First-principles data

Formula	Space group	Case	Functional	Remark	Result
GaN in the flat-layer P6_3/mmc-type hexagonal structure (planarity imposed), with Mg on 8.33% and Si on 8.33% of cation sites	-	epitaxially strained to the (0001) plane of the wurtzite phase at 0% biaxial strain, single Ga₄₀Mg₄Si₄N₄₈ SQS	DFT-LDA	not checked against measurements	energy relative to the wurtzite film 537.7 meV per formula unit
HfZrO4	Pc	C on O's site next to Ti on Hf's site, polar orthorhombic phase, Hf and Zr in alternate (001) planes, charge -1, spin 1/2, on the O site with 2 Hf and 1 Zr at a mean 2.11 Å, about C1 symmetry, nucleus: Ti with 1 C at 1.90 Å and 6 O at 2.06 to 2.42 Å, part of the defect, 1.9 Å from the atom with the most spin	DD-PBE0 on HSE06 geometries	this charge is never the stable one	N↑ − N↓ in the atom's Voronoi cell 0.095 electrons
uncovered (111) face of rhodium	-	O atom (in C5H7O2; bonded to C, and to Rh of the surface) of the adsorbed product of the step Cu(acac)2 → Cu(acac)* + acac*, coverage = 1.01/nm2	PBEsol ΔSCF on r²SCAN+rVV10 geometries	its lab check passed, but had no case like this; the product may have lower forms	EB(O 1s) (EF = 0, calibrated to one experimental line) 530.37 eV
In-Ga-Zn oxide (amorphous, 2:1:3 metal atomic ratio)	-	In atom (with a share of the trapped electrons; neighbours O at 2.20, 2.23, 2.26 and 2.45 Å; nearest metal Zn at 2.65 Å; 3.23 Å from the defect) at interstitial H (charge -1; as a hydroxyl; nearest metals Zn at 2.5 Å, Zn at 2.6 Å, In at 2.8 Å, Ga at 3.0 Å and In at 3.2 Å)	LAK on r²SCAN geometries	such values missed their lab check, which had only other elements; a learned potential made the glass; it may ionize in a larger cell; metals trap two of the electrons, and in HSE06 such forms are almost never as stable as charge +1; includes a lasting rearrangement of the glass	¹¹⁵In NQCC (C_Q) -311 MHz; quadrupolar asymmetry 0.39
polar orthorhombic (Pca21) Hf0.5Zr0.5O2 with Al on 3.12% of the cation sites, Sc on 3.12% of the cation sites and compensating vacancies on 1.56% of the O sites	-	stress-free, one quasi-random Hf15Zr15AlScO63 cell, uniform polarization reversal through the tetragonal structure	DFT (r2SCAN)	the same calculation in r2SCAN+rVV10 missed its lab check; real films switch at far lower fields	Ec (intrinsic, max. path slope, forward) 9.7 MV/cm; intrinsic Ec from the steepest slope of the path (backward) 8.9 MV/cm
amorphous oxide of In and Zn in the atomic ratio 1:1	-	O atom (bonded to 2 In and 2 Zn; 2.43 Å from the defect) at an O vacancy (charge +2; the missing O was bonded to 2 In and 2 Zn; nearest metals In at 2.1 Å, In at 2.2 Å, Zn at 2.4 Å, Zn at 2.7 Å and Zn at 3.3 Å)	DFT (r2SCAN)	not checked against measurements; a learned potential made the glass; without the cell's charged background, about 0.2 eV higher per unit of positive charge; with the core hole its sign may differ	initial-state contribution to the O 1s binding energy shift from the average over O atoms in the defect-free film 0.40 eV; initial-state O 1s core-level shift (CLS) from the same atom's binding energy in the pristine structure 0.42 eV
Al(CH₃)₃ adsorbed on the Al/Ni-terminated (110) surface of NiAl precovered with 2.4 dmap per nm²	-	1.64 nm² cell, dmap: 1-dimethylamino-2-propoxide	rev-vdW-DF2	this method missed its lab check on clean surfaces; the layer has a lower arrangement that the search missed	adsorption energy ΔE_ads (exothermic negative) -0.39 eV
amorphous oxide of Ga and Zn in the atomic ratio 1:2	-	O atom (bonded to 1 Ga and 2 Zn; 2.96 Å from the defect) at interstitial H (charge -1; as a hydroxyl; nearest metals Zn at 2.5 Å, Zn at 2.6 Å, Ga at 2.7 Å, Zn at 2.7 Å and Ga at 2.7 Å)	LAK on r²SCAN geometries	such values missed their lab check; a learned potential made the glass; metals trap two of the electrons, and in HSE06 such forms are almost never as stable as charge +1; includes a lasting rearrangement of the glass	¹⁷O NMR quadrupolar coupling parameter C_Q -3.56 MHz